DFT results

triclinic Al11Cr4 (P-1)
functional: DFT-PBEsol
electronic DOS in a window of about ±0.4 eV centered on the Fermi energy: 0.573 states/eV per atom
spin polarisation in the vicinity of the Fermi level: -14.95 %
largest single-site spin moment (m_max): 1.451 μB

monoclinic Cu4GeSnTe6 (Cm), -0.5% uniaxial strain along [010]
functional: BEEF-vdW
electronic DOS in a window of about ±0.4 eV centered on the Fermi energy: 0.226 states/eV per atom

rhombohedral N7Ti5WZr (R3m)
functional: DFT-r2SCAN
electronic DOS in a window of about ±0.4 eV centered on the Fermi energy: 0.411 states/eV per atom

rhombohedral C3GeSi3 (R3m), at 2.5 GPa
functional: DFT-r2SCAN
electronic DOS in a window of about ±0.4 eV centered on the Fermi energy: 0.165 states/eV per atom

tetragonal Ni2NpSi2 (I4/mmm), +1.5% biaxial strain in the (110) plane
functional: AM05
electronic DOS in a window of about ±0.4 eV centered on the Fermi energy: 2.156 states/eV per atom
spin polarisation in the vicinity of the Fermi level: 24.32 %
largest single-site spin moment (m_max): 3.315 μB

YIrAgAl5 (C2/m), -1% uniaxial strain along [010]
functional: DFT-HSE06
electronic DOS in a window of about ±0.4 eV centered on the Fermi energy: 0.278 states/eV per atom
ΔE vs. the undeformed cell: 0.656 meV per atom
uniaxial tensile stress (negative in compression): -1.316 GPa

Ca4Zn2N2BiSb (I4/mmm)
functional: DFT-HSE06
electronic DOS in a window of about ±0.4 eV centered on the Fermi energy: 0.083 states/eV per atom

tetragonal Cu5Ru3Ti8 (P4mm)
functional: optB86b-vdW
electronic DOS in a window of about ±0.4 eV centered on the Fermi energy: 1.020 states/eV per atom

Pd2Cu13 (P-1), +3% biaxial strain in the (001) plane
functional: DFT-r2SCAN
electronic DOS in a window of about ±0.4 eV centered on the Fermi energy: 0.299 states/eV per atom
ΔE vs. the undeformed cell: 10.51 meV per atom
direction-averaged in-plane stress σ_ip (positive for tension): 3.955 GPa

tetragonal CrCu3 (I4/mmm), on the lattice of CrAl3
functional: r2SCAN+rVV10
electronic DOS in a window of about ±0.4 eV centered on the Fermi energy: 0.363 states/eV per atom
largest single-site spin moment (m_max): 3.761 μB

MoN (Pnma)
functional: DFT-PBEsol
electronic DOS in a window of about ±0.4 eV centered on the Fermi energy: 0.418 states/eV per atom

trigonal Ge6SiSn5 (P3m1), -3% biaxial strain in the (0001) plane
functional: AM05
electronic DOS in a window of about ±0.4 eV centered on the Fermi energy: 0.108 states/eV per atom
ΔE vs. the undeformed cell: 20.52 meV per atom
direction-averaged in-plane stress σ_ip (positive for tension): -4.096 GPa